DFT results

At the r2SCAN level, amorphous Si14Te53Se33 (remark: a learned potential made the glass) shows an ε(0) of 15.5. At the r²SCAN+rVV10 level, a-Hf<sub>0.53</sub>Al<sub>0.37</sub>Nb<sub>0.1</sub>O<sub>x</sub> (remark: a learned potential made the glass) shows a mass per unit volume of 7.027 g/cm³, a tensile modulus of 145 GPa, an average cation coordination number of 5.71, a mean bond length ⟨d⟩ of 2.005 Å and an energy of formation of -3.46 eV/atom.